Simulation summary

formula, case, theory, remark, quadrupole coupling C_Q of ¹⁷O [MHz]
amorphous InGaZnO4 generated with a cooling rate of 270 K/ps, "O atom (bonded to 2 In and 2 Ga; 2.52 Å from the defect) at interstitial H (charge +1; as a hydroxyl; nearest metals Ga at 2.4 Å, In at 2.6 Å, In at 2.8 Å, Zn at 2.9 Å and Ga at 3.1 Å)", LAK on r2SCAN geometries, such values missed their lab check; a learned potential made the glass, -2.59